Computed values

According to transition-state theory on RPBE with r2SCAN+rVV10's prefactor, Ti/Cu(111) (single adatom, 1.5% biaxial tensile strain) (remark: not checked against measurements; only a scale, as the barrier is under 3 kT) has a single-path hopping rate in the most favourable direction at 25 °C of 1.4e+12 s⁻¹, a single-path hopping rate in the most favourable direction at 100 °C of 1.4e+12 s⁻¹, a single-path hopping rate in the most favourable direction at 250 °C of 1.5e+12 s⁻¹ and a single-path hopping rate in the most favourable direction at 400 °C of 1.6e+12 s⁻¹.
At the optB88-vdW//rev-vdW-DF2 level, the SiCl$_{3}$OH* ⟶ SiCl$_{3}$* + OH* dissociation on the mixed Ru/Si-terminated (110) facet of RuSi (CsCl type) (remark: the same calculation in rev-vdW-DF2 missed its lab check; DFT didn't follow the whole path) shows an activation energy from the adsorbed reactant of 0.78 eV and a saddle-point energy with respect to the gaseous reactant of 0.17 eV.
At the DFT-HSE06 level, vacant O site in amorphous In–Ga oxide (In:Ga = 1:2) (180-atom sample no. 3) (remark: a learned potential made the glass; not checked against measurements; the RPA puts such levels lower in energy) shows a (+2/0) charge transition level below the conduction band minimum, between the most stable site of each charge state of -0.15 eV.
At the r2SCAN+rVV10 level, one Ne atom in a-TiO$_{2}$ (at one cell's lowest site, centred 2.33 Å from the nearest atom of the undisturbed glass, closest contact Ne to O 2.44 Å) (remark: not checked against measurements; a learned potential made the glass) shows an insertion energy (from the gas phase, negative when bound) of 0.17 eV and a zero-point energy correction to the solution energy of 0.03 eV.
At the HISS level, an Ga3≡N• dangling bond near the Si$_{3}$N$_{4}$/polar GaN interfaces (0.9 Å into the GaN from interface 2, the N face, (000-1), of GaN against Si3N4, total charge 0, reaction: N-H + H′2 → N-H′ + HH′) (remark: one path at one site in one model; more than one step, with one saddle converged; not checked against measurements) shows a TS energy vs. isolated neutral passivated site + H$_{2}$(g) of 2.45 eV.
According to r2SCAN with semicore states, a Zn atom (bonded to 4 O at 1.93 to 2.10 Å) in underdense amorphous InGaZnO$_{4}$ of density 4.75 g/cm³ (defect-free, quenched sample 8) (remark: such values missed their lab check; a learned potential made the glass) has a ⁶⁷Zn quadrupole coupling constant (C_Q) of 28.7 MHz.
According to DFT-r2SCAN, the Ni vacancy on Si-terminated fluorite NiSi2(111) (ideal cut, lowest-energy termination) (remark: this method missed its lab check on pure metals' adatoms; which defect holds an off-stoichiometry is unsure; a lower path may exist; a lower form of the defect may exist; this ideal face wouldn't be stable in equilibrium) has an effective diffusion barrier, formation energy plus migration barrier, stoichiometric crystal at 300 °C of 2.54 eV.
At the r2SCAN+rVV10//rev-vdW-DF2 level, the reaction Ru(EtCp)2(g) + 14 (CH3)2NNH2(g) → Ru(s) + 14 CH3NCH2(g) + 14 HCN(g) + 23 H2(g) (remark: this method missed its lab check, putting depositions too far uphill) shows a reaction energy (electronic) of 30.70 eV, a reaction free energy at 200 °C with each gas at 1 bar of -1.21 eV, a reaction free energy at 300 °C with each gas at 1 bar of -6.45 eV and a reaction free energy at 400 °C with each gas at 1 bar of -11.76 eV.
At the r2SCAN+rVV10 level, an unsupported 5-cation-layer (111) slab cleaved from ferroelectric o-Hf$_{0.5}$Zr$_{0.5}$O$_{2}$ (Pca21) (polar axis c, Hf and Zr in alternate planes, in-plane lattice relaxed, with areas as cut, bare) (remark: not checked against measurements) shows an interlayer separation Δz between cation planes 1 and 2 (plane 1 at the positive polar surface) of 2.990 angstrom, an interlayer separation Δz between cation planes 2 and 3 (plane 1 at the positive polar surface) of 3.000 angstrom, an interlayer separation Δz between cation planes 3 and 4 (plane 1 at the positive polar surface) of 3.000 angstrom and an interlayer separation Δz between cation planes 4 and 5 (plane 1 at the positive polar surface) of 2.989 angstrom.
According to DFT-r2SCAN, Li diffusion via vacancies in titanium nitride (TiN) (#225) (on Ti's site, paired with a vacancy of Ti) has a net atomic charge of Li from Bader analysis, lowest-energy state of 0.88 e, a m_Li, lowest-energy state of 0.0 μ_B, a relaxation volume in the lowest-energy state of -5.1 Å^3 and a shortest Li-N distance in the lowest-energy state of 2.14 angstrom.
At the one-shot HSE06 on r2SCAN+rVV10 orbitals and geometries level, a free-standing (111) film of 2 cation layers cut from non-polar orthorhombic (Pbcn) HfO2 (indexed on a 4.9 × 5.7 × 5.2 Å cell, bare) (remark: not checked against measurements; the k-mesh can miss a band edge) shows a two-surface average ionization energy (IE) of 7.84 eV, a χ (mean of both faces) of 2.37 eV and a theoretical bandgap energy (counting any surface states) of 5.47 eV.
At the scalar-relativistic LDA level, an isolated pair of neutral La and Au atoms (lowest electronic state found, relative to the separate atoms) (remark: not checked against measurements) shows an interaction energy at a separation of 1.5 Å of 31.56 eV, an interaction energy at a separation of 1.6 Å of 18.93 eV, an interaction energy at a separation of 1.8 Å of 5.428 eV, an interaction energy at a separation of 2 Å of -0.459 eV, an interaction energy at a separation of 2.2 Å of -2.916 eV and an interaction energy at a separation of 2.4 Å of -3.842 eV.
According to DFT-PBEsol, AgPbY (#189) (r2SCAN structure) has a ballistic conductance per unit area across the (0001) plane of 0.115 ×10¹⁵ S/m², a ballistic conductance per unit area across the (10-10) plane of 0.0648 ×10¹⁵ S/m², a ballistic conductance per unit area across the (11-20) plane of 0.0644 ×10¹⁵ S/m² and a ballistic conductance per unit area across the (10-11) plane of 0.106 ×10¹⁵ S/m².
At the r2SCAN on PBEsol geometries level, randomly distributed W vacancies in tungsten disilicide (WSi$_{2}$) (#139) (3.2 per 100 lattice sites, or 10% of the W sites) shows an electronic density of states at the Fermi energy, N(E$_{F}$) of 0.090 states/(eV atom).
At the DFT-PBEsol level, the O interstitial complexed with the O interstitial in α-germanium (at the measured lattice, charge 0, Cs symmetry) shows an average O–Ge bond length (2 bonds) for the second of the defect's two O atoms (64-site supercell, single k-point) of 1.804 angstrom and an average distance between one of the two defect O atoms and 2 neighboring Ge atoms (64-site supercell, single k-point) of 1.801 angstrom.
At the rev-vdW-DF2 level, Si$_{2}$Cl$_{6}$ on the Si-terminated IrSi(011) surface (axes b < a < c) shows an intra-adsorbate Cl–Si bond length of 2.05 angstrom and a Si–Si bond distance in the adsorbate of 2.35 angstrom.